First-principles data

## orthorhombic La5Pd2Al3 (space group Cmcm)
phonons alone in r2SCAN, at 300 K results
r2SCAN electron mean free path at 300 K: 1.7 nm

## tetragonal UIr2Si2 (space group I4/mmm), (112) face
r2SCAN results
E_vac − EF: 4.11 eV

## Sc5P4Se (space group I4/m)
phonons alone in PBEsol, at 300 K results
electron mean free path λ (300 K): 17.9 nm

## CaY2O2 (space group I4/mmm), wavelength: 1550, thickness: 10
PBEsol, from the optical spectrum results
intraband plasma energy ħω_p: 2.87 eV

## Sr3GeO (space group Pnma)
HSE06 results
calculated energy band gap: 0.78 eV

## rhombohedral Lu6WO12 (space group R-3)
r2SCAN results
electronic contribution to the dielectric constant: 4.39

## Ho2GaSe (space group Cmcm)
r2SCAN results
remark: 4f moments left out
net magnetization: 0.00 μ_B/atom

## HfZr3O8 (space group P1), (111) surface
r2SCAN+rVV10 results
surface formation energy: 1.60 J/m2

## hexagonal barium gallate (BaGa2O4) (space group P63)
r2SCAN results
net magnetization: 0.00 μ_B/atom

## tetragonal BeCdSi2As4 (space group I-4)
r2SCAN results
maximum directional lattice thermal conductivity at 300 K from the Boltzmann transport equation with r2SCAN: 17.90 W m-1 K-1

## orthorhombic Hf2GaSi (space group Amm2)
r2SCAN results
density ρ: 10.69 g/cm³
formation energy with respect to competing phases: 9 meV per atom
atomisation energy per atom: 5.81 eV atom⁻¹
total density of states (TDOS) at EF: 0.38 per eV per atom

## Mg2ZnO3 (space group P-3m1)
derived from AMSET without the carriers' screening of phonons (r2SCAN's bands fitted to HSE06's, with spin-orbit coupling), and from the phonons' Boltzmann equation (r2SCAN) results
n-type zT_max at 900 K with κ_lat extrapolated from 300 K: 0.0435

## SrMg2O3 (space group Cmc21), no spin
r2SCAN results
formation energy from the elements: -2.87 eV atom⁻¹

## Rb2ZrSi3O9 (space group P63/m)
HSE06 results
calculated minimum direct band gap: 6.90 eV
calculated Eg (with SOC): 6.66 eV

## high-temperature clinoenstatite (magnesium metasilicate) (space group C2/c)
r2SCAN results
formation energy from the elements: -3.07 eV atom⁻¹
experimental value: MgSiO3 (enstatite, Pbca): formation enthalpy = -1545.6 kJ/mol, or -3.2038 eV/atom (298 K, assessed for consistency with phase equilibria)

## orthorhombic La3CoGa10 (space group Immm)
PBEsol results
density ρ: 7.01 g/cm³
formation energy with respect to competing phases: 11 meV per atom
total density of states (TDOS) at EF: 0.44 per eV per atom